Calculated properties

Crystal & System & Method & Remark & Result \\
\hline
reconstructed fluorinated monoclinic ZrO2(-111) surface bearing F, after replacement of 3.0 O atoms per nm² with 2 F each & removal of one surface atom as ZrF4(g), 1.33 nm² surface cell & HSE06//r2SCAN+rVV10 & not checked against measurements; a rebuilt layer, which a real surface needn't reach; an upper bound & ΔE_removal at the most favorable site found, with any ligands drawn from the surface 1.59 eV \\
bare amorphous Al2O3 & one impact of a neutral 50 eV Ar atom, incident along the normal, on a line that passes 0.79 Å from O 0.6 Å below the top and 0.88 Å from Al 1.2 Å below the top, slab at 0 K, at the moment of the greatest force on the projectile & PBEsol on r2SCAN geometries & not checked against measurements; one trajectory, not a mean; a learned potential made the glass & potential energy referenced to the undisturbed surface and a distant projectile 20.77 eV \\